Q: What does PET-OMat-S (machine-learned potential) give for LaNi2As2 (I4/mmm)?
A: The formation energy is -0.83 eV/atom.

Q: What does PET-OMat-S (machine-learned potential) give for YAl2N3 (C2/c)?
A: The formation energy is -1.21 eV/atom.

Q: What does PET-OMat-S (machine-learned potential) give for Mg3FeTe4 (P-4m2)?
A: The volume is 33.1 Å³/atom.

Task: estimate the PBE result for RuCu2Al3 (Fmm2) (remark: doubtful: it includes the strain energy of another functional's geometry).
Answer: formation energy -0.17 eV/atom

Q: What does r2SCAN give for AgLiCuS2 (I-4m2) (at 4 GPa)?
A: The density of states within about 0.2 eV of the Fermi level is 0.533 states/eV per atom.

Q: What does HSE06@PBE give for HfZrO4 (P-4m2)?
A: The calculated smallest direct gap is 6.405 eV.

Q: What does PBE give for a 2D sheet of ZrS2?
A: The ionization potential is 6.47 eV.

Task: estimate the r2SCAN+D4 result for trigonal Te (P3121) (-2% biaxial strain parallel to (0001)).
Answer: energy relative to the unstrained cell 2.395 meV/atom and mean in-plane stress, positive in tension -0.534 GPa

Q: What does PBE give for CoPt2NiSi4 (Pm)?
A: The volume is 13.6 Å³/atom.

Q: What does EAM (force field) give for Co3Cu5 (P2/m) (remark: without LO-TO splitting)?
A: The highest zone-center phonon is 298 cm-1.

Q: What does PBEsol give for CoZrN2Cl (F222)?
A: The density is 4.849 g/cm³, the mean distance to the nearest neighbour is 1.985 Å, the lattice constant a is 5.040 Å, the lattice constant b is 5.246 Å, the lattice constant c is 11.07 Å and the mean distance from the Co site to its 2 nearest neighbours is 1.779 Å.

Task: estimate the PBE result for Sc2Sn2O7 (Fd-3m).
Answer: calculated smallest direct gap 2.735 eV

Task: estimate the revPBE result for ordered CdS0.5Se0.5 (P-4m2) (in the Hg2SSe lattice) (remark: without LO-TO splitting).
Answer: highest zone-center phonon 218 cm-1

Q: What does PBE give for SnPbSi6 (R3m) (-0.5% biaxial strain parallel to (0001))?
A: The energy relative to the unstrained cell is 0.615 meV/atom and the mean in-plane stress, positive in tension is -0.755 GPa.

Task: estimate the PBEsol result for cubic PbZrO3 (input space group Pmmm, No. 47).
Answer: energy relative to the Pm-3m structure 0.00 meV/atom

Measurements on unstrained CdSe (P63mc) find a band gap of 1.7 eV (300 K).
Q: What does HSE06@PBE give for CdSe (P63mc) (on the lattice of CdS)?
A: The calculated band gap is 1.78 eV.